Simulation summary

alpha-quartz SiO2 [P3221], P on Si's site next to a vacancy of Si, in its lowest form at each charge by hybrid DFT (HSE06) (remark: depends on the cell's size; not checked against measurements) => ε(1+/0) − E_v 2.58 eV, dε(+1/0)/dP, referenced to the VBM 92 meV/GPa, d[E_C − ε(+1/0)]/dP 13 meV/GPa